Simulation summary

1. Mg2Pd2Ga3 (C2/m), (001) surface, 12.4 Å film: r2SCAN meta-GGA E_surf 1.31 J/m²
2. V6Mo intermetallic (R-3, #148), (11-20) facet, slab thickness = 16.7 Å: HSE06 hybrid DFT (remark: doubtful: it includes the strain energy of another functional's geometry) E_surf 3.10 J/m²
3. CaPtAuAl2 (P4/nmm), (100) surface, 4.3 Å film: PET-OMAD-S (machine-learned potential) E_surf 0.99 J/m²
4. (110) CsCl-type zirconium cobalt surface, slab thickness = 11.1 Å: DFT (PBEsol) (remark: not the ground state) E_surf 1.68 J/m²
5. InAl2N3 (Imm2), (100) surface, 9.6 Å film: HISS (remark: doubtful: it includes the strain energy of another functional's geometry) E_surf 2.06 J/m²
6. MgAu2Sn (Fm-3m), (110) surface, 4.8 Å film: HSE06 hybrid DFT (remark: doubtful: it includes the strain energy of another functional's geometry) E_surf 0.56 J/m²
7. Y4RhNi intermetallic (C2/c, #15), (001) facet, slab thickness = 10.1 Å: SOGGA (remark: doubtful: it includes the strain energy of another functional's geometry) E_surf 1.20 J/m²
8. (100) perovskite YGaO3 surface (Pnma, #62), slab thickness = 11.1 Å: DFT (PBEsol) E_surf 1.33 J/m²
9. Hf2MoPtSi2 (hafnium molybdenum platinum silicide) (Pmc21, #26), (110) facet, slab thickness = 10.1 Å: HSE06 hybrid DFT (remark: doubtful: it includes the strain energy of another functional's geometry) E_surf 2.52 J/m²
10. (11-20) Y4C2Te surface (R-3m, #166), slab thickness = 3.7 Å: DFT (PBEsol) E_surf 0.90 J/m²
11. Fe2ZnAl intermetallic (I-4m2, #119), (100) facet, slab thickness = 7.2 Å: vdW-DF2 (remark: doubtful: it includes the strain energy of another functional's geometry) E_surf 1.59 J/m²
12. (001) rock-salt plutonium monoantimonide surface, slab thickness = 6.2 Å: HSE06 hybrid DFT (remark: doubtful: it includes the strain energy of another functional's geometry) E_surf 0.03 J/m²
13. SrTiO3 (R-3), (11-20) surface, 8.0 Å film: r2SCAN+D3(BJ)-ATM+SOC (remark: doubtful: it includes the strain energy of another functional's geometry) E_surf 0.84 J/m²
14. (010) In3Se2S2 surface (C2/m, #12), slab thickness = 7.7 Å: HSE06 hybrid DFT (remark: doubtful: it includes the strain energy of another functional's geometry) E_surf 0.09 J/m²
15. Zr2Ti2C3N (R-3m), (11-20) surface, 6.3 Å film: DFT (PBEsol) E_surf 3.15 J/m²
16. V5Al (Cmmm), (100) surface, 8.6 Å film: DFT-LDA (remark: doubtful: it includes the strain energy of another functional's geometry) E_surf 2.64 J/m²